| Crystal | Space group | System | Functional | Remark | Surface energy [J/m2] |
|---|---|---|---|---|---|
| (100)-oriented CuRh₅ surface | #12 | film 11.9 angstroms in thickness | MACE-MPA-0 (machine-learned potential) | - | 2.6 |
| (110)-oriented GaOSc₃ surface | #63 | film 12.7 angstroms in thickness | LDA | doubtful: it includes the strain energy of another functional's geometry | 1.8 |
| (110)-oriented AlMgScY surface | #216 | film 10.0 angstroms in thickness | LDA | doubtful: it includes the strain energy of another functional's geometry | 1.3 |
| MoCu | P4/mmm | (110) surface, 5.4 Å film | PET-OMAD-S (machine-learned potential) | - | 2.7 |
| (001)-oriented Ga₂N₇Sc₅ surface | #12 | film 13.7 angstroms in thickness | MACE-MPA-0 (machine-learned potential) | - | 1.8 |
| (100)-oriented Al₂Pd₅Y surface | #139 | film 10.2 angstroms in thickness | WC | doubtful: it includes the strain energy of another functional's geometry | 1.7 |
| (100)-oriented Au₃Sc surface | #59 | film 7.2 angstroms in thickness | LDA | doubtful: it includes the strain energy of another functional's geometry | 1.4 |
| (100)-oriented Al₄Si surface | #87 | film 12.5 angstroms in thickness | PET-MAD-S 1.6 (machine-learned potential) | - | 1.0 |
| Pd3Te2 | R32 | (0001) surface, 7.9 Å film | r²SCAN | - | 1.1 |
| (110)-oriented Al₅CoNiRu₃ surface | #99 | film 4.2 angstroms in thickness | MACE-MPA-0 (machine-learned potential) | - | 2.1 |
| (101̄0)-oriented Ag₃In₂La surface | #194 | film 12.4 angstroms in thickness | r²SCAN | - | 0.9 |
| AlSb | Cm | (010) surface, 9.6 Å film | r²SCAN | doubtful: it includes the strain energy of another functional's geometry | 0.2 |
| (100)-oriented B₃Hf₂ surface | #63 | film 3.4 angstroms in thickness | HSE06 | doubtful: it includes the strain energy of another functional's geometry | 3.4 |
| Lu4Hf3O12 | P-1 | (100) surface, 12.0 Å film | HSE06 | - | 1.4 |
| (101)-oriented I₄SeTl₂ surface | #139 | film 17.6 angstroms in thickness | PET-MAD-S 1.6 (machine-learned potential) | - | 0.1 |
| (112̄0)-oriented HfOZr surface | #156 | film 8.1 angstroms in thickness | SevenNet-0 (machine-learned potential) | - | 1.5 |
| (112̄0)-oriented Al₂MoN₂Zr₃ surface | #156 | film 6.4 angstroms in thickness | r2SCAN+D3(BJ)-ATM | - | 2.0 |
| (101)-oriented CoGe₄Ir surface | #123 | film 6.6 angstroms in thickness | HSE06 | doubtful: it includes the strain energy of another functional's geometry | 0.9 |
| (010)-oriented CoIr₂Sc₃ surface | #65 | film 20.1 angstroms in thickness | HSE06 | doubtful: it includes the strain energy of another functional's geometry | 2.0 |
| (110)-oriented Ag₂Au₃ surface | #83 | film 13.5 angstroms in thickness | HSE06 | doubtful: it includes the strain energy of another functional's geometry | 1.0 |
| (010)-oriented AlCoTi surface | #63 | film 10.4 angstroms in thickness | r²SCAN | - | 1.7 |
| (101̄1)-oriented AsLiSn surface | #166 | film 7.2 angstroms in thickness | LDA | doubtful: it includes the strain energy of another functional's geometry | 0.6 |
| In6GaSn2 | C2/m | (100) surface, 18.6 Å film | BEEF-vdW | doubtful: it includes the strain energy of another functional's geometry | 0.4 |
| (100)-oriented Mg₂Rh₂Sr surface | #127 | film 11.6 angstroms in thickness | r²SCAN | - | 1.4 |
| Ag3Ga2 | R-3 | (10-11) surface, 12.0 Å film | LDA | doubtful: it includes the strain energy of another functional's geometry | 0.7 |
| ZrAuAl2 | Cmcm | (100) surface, 10.2 Å film | AM05 | doubtful: it includes the strain energy of another functional's geometry | 1.9 |
| (010)-oriented barium acetylide surface | #15 | film 4.7 angstroms in thickness | r²SCAN | - | 0.6 |
| TaNiGe | Pnma | (010) surface, 7.5 Å film | r2SCAN+rVV10 | - | 2.7 |
| Pb2SnS3 | Pmmn | (010) surface, 6.2 Å film | HSE06 | - | 0.4 |
| La2RhAl4Ge2 | I4/mmm | (100) surface, 4.3 Å film | HSE06 | doubtful: it includes the strain energy of another functional's geometry | 1.3 |
| (010)-oriented MoTi surface | #59 | film 8.9 angstroms in thickness | HSE06 | doubtful: it includes the strain energy of another functional's geometry | 2.5 |
| (112̄0)-oriented BiCo₂O₆ surface | #162 | film 4.9 angstroms in thickness | LDA | doubtful: it includes the strain energy of another functional's geometry | 1.5 |